First-principles data

We ran r2SCAN on the (110) surface of IrPtGe4 (space group I41/amd) (6.3 Å film) and found that its electron work function is 4.72 eV.
When orthorhombic Ag2 Co1 Nb4 (space group Cmmm) is calculated with HSE06, the volume per atom is 16.5 Å3/atom.
We ran rVV10 on orthorhombic ordered CoTeCl0.5Br0.5 (space group Pmm2) and found that its volume per atom is 23.0 Å3/atom.
We ran PBEsol on a (010)-oriented monoclinic Se6 Sn1 Sr5 surface (space group C2/m) (film 19.6 angstroms in thickness) and found that its surface energy per unit area is 0.73 J m-2.